Computed values

1. VTe2 (space group C2/m): r2SCAN+rVV10 (remark: the magnetic order is undecided) magnetic moment 0.43 μ_B/atom
2. FeCuAc2O6 (space group No. 148): r2SCAN+U magnetic moment 0.30 μ_B/atom
3. YLi (space group No. 11): DFT (r2SCAN) (remark: the magnetic order is undecided) magnetic moment 0.14 μ_B/atom
4. Ge2N (space group P21/c): DFT (r2SCAN) magnetic moment 0.00 μ_B/atom
5. HfFeNiO5 (space group No. 9): r2SCAN+U magnetic moment 0.00 μ_B/atom
6. Sr4CoFeN4 (space group P21/m): DFT (r2SCAN) (remark: the magnetic order is undecided) magnetic moment 0.00 μ_B/atom
7. ZrNi2CN4 (space group No. 25): r2SCAN+rVV10 magnetic moment 0.10 μ_B/atom
8. Ga2Pt2Te5 (space group No. 194): r2SCAN+rVV10 magnetic moment 0.00 μ_B/atom
9. Pt3SrSe4 (space group No. 223): r2SCAN+rVV10 magnetic moment 0.00 μ_B/atom
10. GeS3 (space group P212121): DFT (r2SCAN) magnetic moment 0.00 μ_B/atom
11. NbScF7 (space group No. 65): r2SCAN+rVV10 magnetic moment 0.00 μ_B/atom